A surface Al atom (bonded to 3 N, and to Cl of the adsorbate; 0.1 Å below the adsorbate-free surface's top heavy atom) beside reacted SiHCl3 (split into Cl2HSi (on Al and N) and Cl (on Al)) on bare AlN(10-10) (coverage 1.08 per nm²) was studied in PBEsol ΔSCF on r²SCAN+rVV10 geometries (remark: its lab check passed, but had no case like this; other products may be lower), where its core-level Al 2p3/2 binding-energy shift (relative to the substrate's own line) equals 0.45 eV.